First-principles data

| Compound | System | Method | Average distance between the defect C atom and 2 neighboring O atoms [Å] | Length of the shortest Mg–O bond at the defect center [Å] |
|---|---|---|---|---|
| α-alumina | magnesium–carbon defect pair (Mg$_\text{Al}$–C$_\text{O}$), q = +1, point group C1 | RPBE at r2SCAN's lattice | 1.573 | 1.867 |